{"compound": "AlPS2Se2", "space_group": "P222", "system": "neutral Al vacancy (next to 4 S), 24-atom cell", "method": "r2SCAN+D3(BJ)-ATM", "total spin magnetic moment of the cell [μ_B]": 1, "maximum local spin moment [μ_B]": 0.281}
{"compound": "monoclinic LiRuO3", "space_group": "P2_1/m", "method": "MACE-MPA-0 (machine-learned potential)", "remark": "doubtful: it relaxed to a cell whose proportions differ from the given one's by over 8%", "V/N [Å³ per atom]": 13}
{"compound": "tetragonal AcZn2VN4", "space_group": "I-42m", "system": "(100) slab, 5.3 Å film", "method": "r2SCAN", "E_vac − E_CBM [eV]": 4.0}
{"compound": "Na2GaF5", "space_group": "C2/m", "method": "HSE06", "length of lattice vector a [Å]": 6.622, "lattice parameter b [Å]": 10.35, "unit-cell edge length c [Å]": 3.792, "density [g/cm³]": 3.284, "mean nearest-neighbor separation [Å]": 2.006, "Ga–neighbour distance averaged over the 6 closest atoms [Å]": 1.892}
{"compound": "monoclinic Ag2In3", "space_group": "C2/m", "system": "(100) slab, 9.0 Å film", "method": "TM", "DOS near EF (about ±0.2 eV) [states/eV per atom]": 0.450}
{"compound": "hexagonal Rh3Cu", "space_group": "P-6m2", "system": "neutral Rh_{Cu} center, 36-atom cell", "method": "r2SCAN", "DOS near EF (about ±0.4 eV) [states/eV per atom]": 1.448}
{"compound": "hexagonal Ti3Ni3Ge2Si", "space_group": "P-62m", "system": "(10-10) slab, 21.3 Å film", "method": "HSE06", "electron work function [eV]": 3.7}
{"compound": "W3Mo2S10", "system": "two-dimensional crystal", "method": "r2SCAN", "E_vac − E_CBM [eV]": 4.2}